r²SCAN+rVV10 run on amorphous HfO2, one N2 molecule, at one cell's bottleneck, centred 1.35 Å from the nearest atom of the undisturbed glass, closest contact N to O 2.12 Å, at the transition state (remark: a learned potential made the glass; bonds of the glass change; for the intact gas, which may also react with the glass; the gas reacts beyond the saddle; a lower path may be missing) finished: Bader charge of the molecule = -0.29 e, bond length in the molecule = 1.141 Å, largest displacement of an atom of the glass = 1.06 Å, strain energy of the glass = 2.65 eV
r²SCAN + T-matrix and Boltzmann transport run on α-Al2O3, substitutional H on the O site, 1E20 defects/cm3 of charge -1, H shifted off its lattice site (interstitial-like, adjacent vacancy), no phonon scattering by carriers, single-mode RTA, 300 K (remark: this method missed its lab check on dopants that give free carriers; the defect's scattering is probably a little low) finished: phonon frequency (below which 50% of the heat is carried) = 4.5 THz, phonon mean free path (below which 50% of the heat is carried) = 43 nm
PBEsol + non-self-consistent spin-orbit coupling on rescaled r²SCAN geometries run on WSi2 (I4/mmm), free-standing 1.26 nm diameter [100] nanowire, 30 atoms per repeat, as W10Si20, 300 K, current along the wire (remark: not checked against measurements) finished: ballistic conductance = 5.26 G₀, ballistic conductance per cross-sectional area = 0.326 ×10¹⁵ S/m², ratio to the bulk's ballistic conductance per area = 2.48, ratio to the bulk's conductivity (at the same constant relaxation time) = 0.813
transition-state theory on HSE06-D3(BJ)//r²SCAN+rVV10 run on amorphous Ta2O5 with 4.7 OH per nm², reaction Ru(PhEt)(Et-chd) → RuC8H12* + C8H10* (Ru(PhEt)(Et-chd) = (1-ethyl-1,4-cyclohexadiene)(ethylbenzene)ruthenium), 1.27 nm² cell, gas at 10 Pa (remark: r2SCAN+rVV10 missed its lab check on sticking probabilities; a by-product's leaving isn't counted; a lower path may exist; crowded by its periodic images; one patch of a glass that a learned potential made; the product can fall back, so it assumes a further step that takes 1 s; the saddle may be that of another motion; the slab has a lower form; with estimated vibrations) finished: log10 of the net rate per site in s⁻¹, ignoring competing reactions (150 °C) = -15.5, log10 of the net rate per site in s⁻¹, ignoring competing reactions (250 °C) = -12.8, log10 of the net rate per site in s⁻¹, ignoring competing reactions (350 °C) = -12.6, log10 of the net rate per site in s⁻¹, ignoring competing reactions (450 °C) = -13.0